| crystal | system | theory | remark | lowest harmonic frequency in the band [cm^-1] | ω_harm (highest mode of the band) [cm^-1] | harmonic wavenumber ν̃ probed by a surface-normal electric field [cm^-1] | harmonic wavenumber for an electric field parallel to the surface [cm^-1] |
|---|---|---|---|---|---|---|---|
| OH-terminated α-cristobalite SiO2(101) with 4.9 single Si-OH groups per nm² | band of the bend of OH bonded to Hf and Si (mixed with the Si-O stretch of OH bonded to Si; bend of OH bonded to Si; 2 modes per cell) at the reacting site before the step Hf-O-H* + Ti(OMe)4 → Hf-O-Ti(OMe)3* + MeOH (earlier: HfCl4 binds at O-H and loses Cl as HCl, then H2O replaces the grafted group's Cl with OH, releasing HCl (three times)), 1.6 nm² cell | r2SCAN+rVV10 | such values missed their lab check in r2SCAN+rVV10 | 996 | 1015 | 996 | 1005 |